Simulation summary

Compound; Symmetry; Theory; Remark; Result
6H-perovskite Ba3EuRu2O9; -; r2SCAN; -; V/N 15.0 Å³ per atom
RhGeS; P21; r2SCAN; -; B0 143 GPa
La3Ir2Pd2Sn4; Immm; r2SCAN; -; theoretical E_gap with SO coupling 0.00 eV
MnFe3Co8Ga4; R-3m; r2SCAN; metallic, and in good metals electrons carry most of the heat; "K/G 1.91; longitudinal wave speed cL 6.17 km/s; transverse acoustic velocity 3.43 km/s; vm 3.82 km/s; Debye temperature θD 505 K; theoretical minimum κL 1.4 W m⁻¹ K⁻¹"
Ti2Rh2Sn; P4/mbm; r2SCAN; -; "Sn 5p electron count per atom (filled states) 2.9; mean energy of the filled tin 5p states measured from the Fermi level -3.65 eV"
CaAuInGa; Cmc21; r2SCAN; -; ΔHf -0.62 eV per atom
Sr6RhAu2N; P21/c; r2SCAN; -; "average partial charge on strontium by Bader partitioning 1.27 e; average partial charge on rhodium by Bader partitioning -2.07 e; average partial charge on gold by Bader partitioning -1.75 e; average partial charge on nitrogen by Bader partitioning -2.03 e"
Ca8Ir2Ga; C2/m; r2SCAN; elastically unstable; stiffness coefficient c46 -4.2 GPa
La5Ru3Al2; I213; r2SCAN; -; B0 72 GPa
C13H18N2O; P21; r2SCAN+rVV10; -; V/N 8.1 Å³ per atom
orthorhombic FeAlO3; -; r2SCAN+U shifted to the HSE06 gap; -; "long-wavelength index of refraction 2.00; ε∞ 4.00; refractive index n (λ = 589 nm) 2.07; optical birefringence (λ → ∞) 0.038; optical birefringence at 589 nm 0.043; νd 19"
Na4Er3TmSe8; R-3m; r2SCAN+rVV10 shifted to the HSE06 gap; -; "refractive index perpendicular to the c axis at 589 nm 2.57; nc(589 nm) 2.39"
TiNbCr; Imma; r2SCAN; -; "Ti 3d electron count per atom (filled states) 2.7; mean energy of the filled titanium 3d states measured from the Fermi level -1.03 eV; Nb 4d electron count per atom (filled states) 4.5; mean energy of the filled niobium 4d states measured from the Fermi level -1.87 eV; Cr 3d electron count per atom (filled states) 5.1; mean energy of the filled chromium 3d states measured from the Fermi level -1.80 eV"
ThNi2Sn2; P4/nmm; r2SCAN; -; "unscreened Drude plasma energy 4.21 eV; smallest principal Drude plasma energy ħω_p 3.78 eV; lowest bulk plasmon energy 14.86 eV; localised surface plasmon Q factor (−ε1/ε2) for 633 nm light 0.01; solar absorptivity of the opaque material 47 %; VLT (10 nm film) 31 %"
LaIn(PO4)2; P-3; r2SCAN; -; B0 52 GPa
CaAc4Se7; Cm; r2SCAN+rVV10; -; "shortest Ca–Se bond length 2.90 angstrom; shortest Ac–Se bond length 3.02 angstrom"
Cs3PtO2; Pnnm; r2SCAN+rVV10; -; "K/G 2.34; longitudinal wave speed cL 2.60 km/s; transverse acoustic velocity 1.36 km/s; vm 1.52 km/s; Debye temperature θD 149 K; theoretical minimum κL 0.32 W m⁻¹ K⁻¹"
CsLi2ScI6; R-3; r2SCAN+rVV10; -; "electron effective mass for density of states calculations 9.3 m₀; effective density of states for electrons at T = 300 K 7.1e+20 per cm³; gap to the next-higher conduction band 0.01 eV; hole mass 1.8 m₀; m*_DOS,h 4.6 m₀; NV (300 K) 2.5e+20 per cm³"
Y4InSnN; Cmcm; r2SCAN; -; "volume-normalised absorption cross-section of a small spherical particle in water over 400–700 nm 20 μm²/μm³; volume-normalised absorption cross-section of a small spherical particle in water over 700–1350 nm 4.9 μm²/μm³"
Sc12MoC7; R-3; r2SCAN; -; electronic DOS at the Fermi energy 0.54 per eV per atom
YScIn2; Fm-3m; r2SCAN; -; "Y 4d electron count per atom (filled states) 2.3; mean energy of the filled yttrium 4d states measured from the Fermi level -2.25 eV; Sc 3d electron count per atom (filled states) 1.8; mean energy of the filled scandium 3d states measured from the Fermi level -1.48 eV; In 5s electron count per atom (filled states) 1.2; mean energy of the filled indium 5s states measured from the Fermi level -6.04 eV"
LaPdAlN; P4/nmm; r2SCAN; -; "lanthanum 5d density of states at the Fermi energy per eV per lanthanum atom 0.41; lanthanum 4f density of states at the Fermi energy per eV per lanthanum atom 0.072; palladium 4d density of states at the Fermi energy per eV per palladium atom 0.18; aluminum 3p density of states at the Fermi energy per eV per aluminum atom 0.31; nitrogen 2p density of states at the Fermi energy per eV per nitrogen atom 0.14"
Sb3O4F; P2/c; r2SCAN; -; ΔHf -1.58 eV per atom
LiBi(BO3)2; R-3; r2SCAN; -; "hull distance 60 meV/atom; energy of cohesion 5.29 eV per atom; mass density 5.44 g/cc; formation energy with SOC -1.912 eV per atom"